DFT results

## Cu-site Mg in amorphous Cu50Ta50, mean over sites
r²SCAN results
remark: not checked against measurements; a learned potential made the glass; only 1 site gave a value; sites were chosen for an easy hop of the host's atom
migration barrier into a neighboring Cu vacancy: 0.88 eV

## Cu-site Mo in amorphous Cu50Zr50, mean over sites
r²SCAN results
remark: not checked against measurements; a learned potential made the glass; some hops end in hardly any well; only 2 sites gave a value; sites were chosen for an easy hop of the host's atom
migration barrier into a neighboring Cu vacancy: 0.93 eV